Computed values

formula  symmetry  functional  lowest Γ-point phonon frequency excluding acoustic modes (imaginary reported as negative) [cm^-1]
AgGaO2  P4/mmm  PBE+D3(BJ)  -245.7